Computed values

* reaction N2H4* → 2 NH2* on Ru(0001) precovered with 1.3 dmbd per nm², 1.59 nm² cell, dmbd: 2,3-dimethylbutadiene: optB88-vdW//rev-vdW-DF2 (remark: the same calculation in rev-vdW-DF2 missed its lab check on clean surfaces' barriers; the clean surface's cell may differ in width) energy of the transition state less that on the clean surface, both relative to the gas 0.39 eV